DFT results

| compound | system | theory | remark | ΔE<sub>rxn</sub> (separated reactants → separated products) [eV] | pre-desorption reaction energy E<sub>rxn</sub> (vs. separated reactants) [eV] | ΔE<sub>des</sub> (gaseous product) [eV] |
|---|---|---|---|---|---|---|
| NH<sub>2</sub>/NH-terminated β-Si<sub>3</sub>N<sub>4</sub>(0001) (6.0 and 6.0 nm⁻², respectively) | reaction N-SiH2(NEt2)* + H → N-SiH(NEt2)* + H2 (hydrogen abstraction by a radical; following N-H* + SiH2(NEt2)2 → N-SiH2(NEt2)* + HNEt2; the grafted Si is bonded to one NH of the surface), simulation box cross-sectional area: 1.50 nm2 | RPBE//r2SCAN+rVV10 | not checked against measurements | -0.79 | -0.79 | 0.00 |